According to r2SCAN+rVV10, a neutral Ti vacancy defect (next to 8 Ti) in Ti3In (Fm-3m, #225) (32-atom cell, Ti-rich) (remark: doubtful: it includes the strain energy of another functional's geometry) has a formation energy of 1.4 eV. At the HSE06 level, a neutral interstitial Cu atom in Mg4CdZnSe6 (P2/m, #10) (48-atom cell, from the pure elements) (remark: doubtful: it includes the strain energy of another functional's geometry) shows a formation energy of 1.1 eV. At the vdW-DF2 level, a neutral Se vacancy (2-fold site) in GaSeS (P1) (36-atom cell, from the pure elements) (remark: doubtful: it includes the strain energy of another functional's geometry) shows a formation energy of 0.2 eV. At the PBEsol level, a neutral Ti vacancy (site 1 of 3) in Ti5Ru6Al (Immm) (24-atom cell, from the pure elements) shows a formation energy of 5.0 eV. According to r2SCAN, a neutral monovacancy in Rh (27-atom cell, from the pure elements) has a formation energy of 2.1 eV. Measurements on Rh (Fm-3m) find a vacancy formation energy of 1.71 eV. According to MACE-MPA-0 (machine-learned potential), a neutral Co vacancy defect (site 2 of 3) in Ti2MoCo9 (R3m, #160) (36-atom cell, from the pure elements) has a formation energy of 1.7 eV. At the PET-OMat-S (machine-learned potential) level, a neutral Sc-on-Hf antisite defect (site 1 of 2) in ScHf3Te8 (C2/m, #12) (24-atom cell, from the pure elements) (remark: doubtful: it includes the strain energy of another functional's geometry) shows a formation energy of -0.4 eV. At the r2SCAN level, a neutral Ta-on-Hf antisite defect in Hf3Zr3TaN8 (R-3m, #166) (30-atom cell, from the pure elements) (remark: doubtful) shows a formation energy of 1.8 eV.